| crystal | space group | functional | permittivity at 633 nm (ε1) | permittivity at 633 nm (ε2) |
|---|---|---|---|---|
| La4GaPS2 | P2/m, monoclinic | r2SCAN+rVV10 | 0.86 | 6.1 |
| MnAgZn6 | P4/mmm, tetragonal | r2SCAN | -14 | 23 |
| RhIrPt2 | P4mm | r2SCAN | -28 | 29 |
| Hf4AuGaN2 | P-6m2, hexagonal | r2SCAN | -1.7 | 22 |
| Ba2ScTaSe6 | R-3m, rhombohedral | r2SCAN+rVV10 | 6.1 | 8.5 |
| Ca3Ir2Ge4 | C2/m, monoclinic | r2SCAN | 3.3 | 14 |
| Au4SnBi2Sb | I4/mmm, tetragonal | r2SCAN+rVV10 | -27 | 22 |
| Sm2Te5 | Cmcm, orthorhombic | r2SCAN+rVV10 | 0.66 | 3.2 |